Simulation summary

Sc-Hf-Ti compound ScHf₃Ti₂ (Amm2, no. 38) / AM05 (remark: doubtful: it includes the strain energy of another functional's geometry) / formation energy referenced to the P6̄2m phases of ScTi₅ and ScHf₅: 29.85 meV atom⁻¹